We ran DFT-HSE06 on mercury replacing silicon in 4H-silicon carbide (4H polytype, charge -1, spin 1/2, on the hexagonal site of Si, about C1 symmetry, nucleus: C with 4 Si at 1.88 to 1.89 Å, 2.87 Å from the atom with the most spin) and found that its smallest-magnitude principal value of the ¹³C hyperfine tensor is 5.24 MHz, its ¹³C hyperfine tensor eigenvalue with the second-largest absolute value is 5.37 MHz, its ¹³C hyperfine principal value Azz (largest in magnitude) is 29.2 MHz and its core-polarization contribution to the ¹³C isotropic hyperfine coupling constant is -8.93 MHz.